Simulation summary

We ran DFT-PBEsol on Ba8Te3SeH8 in C2/m and found that its formation energy is -1.07 eV atom⁻¹.

We ran r2SCAN+SOC on Fr3RbAu4 in Pmmm and found that its volume per atom is 38.9 Å^3/atom.

When CIN in Pmmn is calculated with PET-MAD-S 1.6+D3(BJ) (machine-learned potential) (remark: doubtful: it relaxed to a cell whose proportions differ from the given one's by over 8%), the formation energy is 0.42 eV atom⁻¹. In the lab, CIN (R3m) shows a formation enthalpy of 0.554 eV/atom (298 K, alkaline hydrolysis calorimetry).

We ran DFT (r2SCAN) on BaSrZr3O8 in Cm (remark: doubtful) and found that its harmonic average of the effective mass of holes over crystal directions is 3.365 m₀.

We ran SCAN+rVV10 on Cs3RbS2 in P-4m2 and found that its me* is 0.36 m₀.

When GeSb6S10 in R-3m (-1.5% isotropic strain within the (0001) plane) is calculated with r2SCAN+rVV10, the calculated band gap is 0.58 eV.

When Ga4AlP5 in R3m (+1.6% isotropic strain within the (0001) plane) is calculated with GFN1-xTB (tight binding), the volume per atom is 22.8 Å^3/atom.

When BiAsSe2Te in R-3m is calculated with HSE06+D3, the calculated band gap is 1.06 eV.

We ran DFT-PBEsol on CoPt6Sn in P4/mmm (+2% isotropic strain within the (001) plane) and found that its net magnetization is 0.44 μB per atom.

We ran evGW@r2SCAN on CsAlAsH in P3m1 (+0.8% isotropic strain within the (0001) plane) and found that its calculated band gap is 3.44 eV.

When TaNbIr in Fmmm is calculated with SevenNet-l3i5 (machine-learned potential), the volume per atom is 17.7 Å^3/atom.

When He (helium) in Fm-3m (pressure: 4 GPa) is calculated with r2SCAN+D3(BJ), the Voigt–Reuss–Hill shear modulus is 7.58 GPa, the E_VRH is 19.74 GPa, the elastic stiffness coefficient c11 is 21.86 GPa, the elastic stiffness coefficient c12 is 13.95 GPa and the elastic stiffness coefficient c44 is 11.71 GPa.

When InGa7Se5S3 in P3m1 (-1.5% isotropic strain within the (0001) plane) is calculated with HSE06+D3, the a-axis length is 3.673 Å, the c lattice constant is 32.71 Å, the ρ is 4.754 g/cm3, the mean NN distance is 2.418 Å, the minimum first-shell distance around Ga is 2.356 Å and the longest Ga bond length in the first coordination shell is 2.619 Å.

When Pb2OSe in P4/nmm is calculated with HSEsol, the calculated band gap is 1.45 eV.

When ScTaPt4Ga2 in P-6m2 (at 9 GPa) is calculated with DFT (r2SCAN), the a-axis length is 4.192 Å, the c lattice constant is 8.385 Å, the ρ is 14.91 g/cm3, the mean NN distance is 2.584 Å, the minimum first-shell distance around Pt is 2.495 Å and the longest Pt bond length in the first coordination shell is 2.881 Å.

We ran MACE-MPA-0 (machine-learned potential) on ScFeBC in P4/nmm (remark: without LO-TO splitting) and found that its highest phonon wavenumber at q = 0 (without LO–TO splitting) is 1017 cm^-1.

When Fe4Pt3Mn in Pmmm is calculated with DFT (r2SCAN), the polycrystalline longitudinal elastic wave velocity vl is 4.542 km/s, the transverse sound velocity vt of the polycrystalline aggregate is 2.170 km/s and the Debye characteristic temperature from elastic data is 302.3 K.

When Ba2SrCl6 in P-62m (in the Ba2SrBr6 lattice) is calculated with DFT-PBEsol, the harmonic average of the effective mass of holes over crystal directions is 1.427 m₀, the elastic stiffness coefficient c11 is 7.55 GPa, the elastic stiffness coefficient c12 is 38.02 GPa, the elastic stiffness coefficient c13 is 10.01 GPa and the elastic stiffness coefficient c33 is 30.50 GPa.

We ran PBEsol+DMFT on Sc3RhCo2Ge3 in Amm2 and found that its largest persistent d-electron local moment in the paramagnet is 0.247 μ_B, its maximum instantaneous local moment of a d shell is 1.464 μ_B and its ratio of the quasiparticle effective mass to the band mass is 1.321.

We ran DFT-PBEsol on Ag5F4I in I4/m (+2.25% isotropic strain within the (001) plane) (remark: doubtful: the gap is so narrow that the bands may be crossed or inverted) and found that its calculated lowest direct bandgap is 0.650 eV.

When CdMgSeTe in R3m is calculated with PET-OMat-S+D3(BJ) (machine-learned potential), the bulk modulus B is 43 GPa.

When Sn2W2S3Se5 in P3m1 is calculated with sX-LDA, the calculated band gap is 0.00 eV.

We ran PBE0 on LaScAl2O6 in P-3m1 (+0.5% uniaxial strain parallel to [11-20]) and found that its calculated lowest direct bandgap is 6.075 eV and its median optical transition energy E_med is 11.88 eV.

When Ti4InN2S in P-6m2 (+2.4% biaxial strain in (11-20), no Poisson relaxation) is calculated with DFT (r2SCAN), the DOS near EF (about ±0.2 eV) is 0.566 states/eV per atom, the total energy per atom referenced to zero strain is 17.89 meV/atom and the direction-averaged in-plane stress σip (positive for tension) is 8.424 GPa.